DFT results

Compound, Space group, Theory, Calculated direct band gap [eV]
NaZnGaF6 (sodium zinc gallium fluoride), "Pc, monoclinic", r2SCAN meta-GGA, 5.38